DFT results

monoclinic ScSe2 (space group C2/m) was studied in DFT-r2SCAN, where its vibrational free energy (50 K) equals 28 meV/atom, its vibrational free energy (100 K) equals 24 meV/atom, its vibrational free energy (200 K) equals 3 meV/atom, its vibrational free energy (298 K) equals -28 meV/atom, its vibrational free energy (600 K) equals -169 meV/atom and its vibrational free energy (1000 K) equals -415 meV/atom.
Within r2SCAN+U, tetragonal CoMnAlO4 (space group P4_122) is found to have a vibrational free energy (50 K) of 75 meV/atom, a vibrational free energy (100 K) of 74 meV/atom, a vibrational free energy (200 K) of 68 meV/atom, a vibrational free energy (298 K) of 56 meV/atom, a vibrational free energy (600 K) of -17 meV/atom and a vibrational free energy (1000 K) of -167 meV/atom.